When a metal with a share of the trapped electrons at interstitial H (charge -1; with two electrons trapped on metals) in melt-quenched amorphous InGaZnO₄ (quench rate 270 K/ps) is calculated with DFT-r2SCAN (remark: such values missed their lab check; a learned potential made the glass; most sites may ionize in a larger cell; some sites include a lasting rearrangement of the glass; most sites are probably less stable than at charge +1), the size of the quadrupole coupling C_Q of ⁶⁷Zn (mean over 7 sites where that is Zn) is 21.2 MHz, the size of the quadrupole coupling C_Q of ⁶⁷Zn (lowest of 7 sites where that is Zn) is 10.4 MHz, the size of the quadrupole coupling C_Q of ⁶⁷Zn (highest of 7 sites where that is Zn) is 29.0 MHz and the scatter (1σ) of the size of the quadrupole coupling C_Q of ⁶⁷Zn (over 7 sites where that is Zn) is 6.2 MHz. When a heterostructure of monolayer HfSe₂ on polar monolayer CuInP₂Se₆ (√3×√3 on 1×1 cells, rotated by 30°, the polar layer strained to fit, as the polar layer's dipole switches from away from HfSe2 to toward it) is calculated with rev-vdW-DF2 (remark: not checked against measurements), the change in energy is -0.50 meV/Å², the change in the electrostatic potential step (vacuum above minus below) is 0.578 V, the change in the conduction band offset (HfSe2's edge minus the polar layer's) is -0.298 eV and the change in the mean electrostatic potential at HfSe2's atoms relative to the polar layer's is 0.266 V. When an added B atom in a-WN (geometry-optimized from the largest cavities, site average) is calculated with DFT-r2SCAN (remark: a learned potential made the glass), the Bader charge of B (at rest) is 1.89 e, the Bader volume of B (at rest) is 3.0 Å³, the magnetic moment of B (at rest) is 0.0 μB and the distance from B to its nearest atom (at rest) is 1.45 Å. When Co(CH₂N₅)(H₂O)₅+ + CH₂N₅- = Co(CH₂N₅)₂(H₂O)₄ + H₂O (aqueous) (ligand, in any protonation state: 5-aminotetrazolate) is calculated with r²SCAN-D4/SMD//B3LYP-D4 with 12 explicit outer waters (remark: the same calculation in ωB97M-V/SMD missed its lab check; the method's mean absolute error on like measurements is 1.9 log units), the log10 of the binding constant at 25 °C is -0.4.